Computed values

RPBE//rev-vdW-DF2 run on the reaction SiCl2I2* → SiClI2* + Cl* on Ni/Si-terminated NiSi(010) (axes b < a < c) (remark: not checked against measurements) finished: Δ_rE for separately adsorbed species = -1.13 eV